DFT results

Task: estimate the r2SCAN meta-GGA result for a LaNiGa2(100) slab [Cmmm] (10.7 Å film).
Answer: vacuum work function 3.85 eV

Task: estimate the DFT (PBEsol) result for the neutral Nb vacancy in a sheet of WNbTe4 (36-atom cell).
Answer: vacuum work function 4.85 eV

Task: estimate the r2SCAN meta-GGA result for an orthorhombic indium(II) sulfide(010) slab (5.3 Å film).
Answer: vacuum work function 4.70 eV

Q: What does PBE+rVV10L give for a (100)-oriented film of TaNb (about 10 Å thick ({100} on the underlying cubic axes))?
A: The vacuum work function is 3.79 eV.